According to r2SCAN+rVV10, PrTeCl [P4/nmm] has a theoretical density of 6.09 g/cm3 and a signed distance to the hull of all other phases (positive above) of -16 meV per atom.